According to r2SCAN, rhombohedral Ca3 Li1 O6 Sb1 (R$\bar{3}$c, #167) has an optical dielectric constant of 3.41, an ionic dielectric constant of 12.1, a refractive index of 1.85, an optical anisotropy Δn of 0.016, a R (below E$_g$) of 0.089 and an electronic contribution to the polarizability of 14.7 Å³ per formula unit.
At the HSE06 level, tetragonal Al4 C1 N2 O1 (I$\bar{4}$2m, #121) shows an optical dielectric constant of 4.53, a refractive index of 2.13, an optical anisotropy Δn of 0.015, a R (below E$_g$) of 0.130 and an electronic contribution to the polarizability of 11.1 Å³ per formula unit.
At the r2SCAN and r2SCAN+rVV10 level, CuBr-IV (P4/nmm, #129) shows an optical dielectric constant of 4.70, an ionic dielectric constant of 4.67, a refractive index of 2.17, an optical anisotropy Δn of 0.133, a R (below E$_g$) of 0.136 and an electronic contribution to the polarizability of 5.63 Å³ per formula unit. Experimentally, CuBr (F-43m) has an electronic permittivity of 4.08 (square of refractive index) and a refractive index of 2.201 (at 488 nm).
At the HSE06 level, orthorhombic F6 In3 V1 (Pnnm, #58) shows an optical dielectric constant of 4.93, a refractive index of 2.22, an optical anisotropy Δn of 0.949, a R (below E$_g$) of 0.143 and an electronic contribution to the polarizability of 24.7 Å³ per formula unit.